DFT results

We ran r²SCAN on the nitrogen–nitrogen complex (N_O–N_O) in rutile germania (charge +2, C1 symmetry, atom: the other of the defect's two N, with 1 N and 1 Ge as neighbours) and found that its bond angle N-N-Ge is 103 degrees.